Cu2CdSnTe4 [I-42m] by HSE06 → formation energy -0.3 eV/atom
MgLaCu2P2 [P-3m1] by N12 (remark: doubtful: it relaxed to a cell whose proportions differ from the given one's by over 8%) → formation energy -0.7 eV/atom
rhombohedral Al2As4BGa [R3m, rhombohedral] by r2SCAN → formation energy -0.3 eV/atom
monoclinic Ag2La2S5SeSr2 [Cm, monoclinic] by PBEsol+D3(BJ) (remark: doubtful: it includes the strain energy of another functional's geometry) → formation energy -1.8 eV/atom
trigonal AgSe2Zr [P-3m1, trigonal] by HSE06 → formation energy -1.0 eV/atom
ScGaN2 [P2/m] by HSE06 (remark: doubtful: it includes the strain energy of another functional's geometry) → formation energy -1.0 eV/atom
tetragonal ordered Cd0.25Zn0.75S [P-4m2, tetragonal] by r2SCAN → formation energy -0.9 eV/atom
tetragonal GePSrZn2 [I4mm, tetragonal] by r2SCAN → formation energy -0.5 eV/atom